Computed values

1. amorphous InGaZnO4 with a low mass density of 4.75 g cm⁻³, O atom (bonded to 2 Ga and 1 Zn at 1.85 to 1.93 Å), quenched structure 1, no defects: LAK on r²SCAN geometries (remark: such values missed their lab check; a learned potential made the glass) C_Q(¹⁷O) 4.26 MHz